Computed values

- orthorhombic Sn₅C₄O in Immm, no. 71: r2SCAN meta-GGA electronic DOS in a window of about ±0.2 eV centered on the Fermi energy 0.135 states/eV per atom
- tetragonal CaPdPtGe₂ in I4̄m2, no. 119: HSE06 hybrid DFT electronic DOS in a window of about ±0.2 eV centered on the Fermi energy 0.404 states/eV per atom
- WTeO6 in P2/m: DFT (PBEsol) electron effective mass 0.46 m_0
- Ta2Mn4GeSi in P4/mmm: HSE06 hybrid DFT (remark: doubtful: it relaxed to a cell whose proportions differ from the given one's by over 8%) magnetic moment per atom 1.43 Bohr magnetons per atom